Calculated properties

We ran r2SCAN on HSE06 geometries on the Ga-H pair (Ga_Al–H_i) in corundum (Al2O3) (charge 0, spin 1/2, about C3 symmetry) (remark: this charge is never the stable one) and found that its net spin on all the Al atoms is 0.01 electrons, its net spin on all the Ga atoms is 0.00 electrons, its net spin on all the H atoms is 0.63 electrons and its net spin on all the O atoms is 0.36 electrons.
We ran PBEsol on HSE06 geometries on the Ga-O pair (Ga_Al–O_N) in AlN (charge 0, spin 1/2, about Cs symmetry) (remark: this charge is never the stable one) and found that its net spin on all the Al atoms is 0.18 electrons, its net spin on all the Ga atoms is 0.34 electrons, its net spin on all the N atoms is 0.33 electrons and its net spin on all the O atoms is 0.15 electrons.